First-principles data

When tetragonal Zr2TiAu (P4/mmm) (-0.8% (100) biaxial strain) is calculated with r2SCAN, the cell volume per atom is 19.9 Å^3/atom. When tetragonal Cs2PbCl2At2 (I4/mmm) is calculated with HSE06, the cell volume per atom is 46.5 Å^3/atom. When orthorhombic Ta3Ge4Si2 (C222) is calculated with r2SCAN, the cell volume per atom is 15.5 Å^3/atom. When cubic V3Te (Pm-3n) is calculated with r2SCAN, the cell volume per atom is 14.6 Å^3/atom. We ran PET-OMAD-S+D3(BJ) (machine-learned potential) on orthorhombic LuScTe2BrCl (Pmm2) and found that its cell volume per atom is 28.3 Å^3/atom. When MnCoSi4 (P4/mmm) is calculated with HSE06, the cell volume per atom is 12.5 Å^3/atom. When monoclinic Sc6InGa2S3 (C2/m) is calculated with OFR2, the cell volume per atom is 19.4 Å^3/atom. We ran HSE06+D3(BJ) on trigonal WMo3SSe7 (P3m1) (external pressure of 6 GPa) and found that its cell volume per atom is 17.3 Å^3/atom.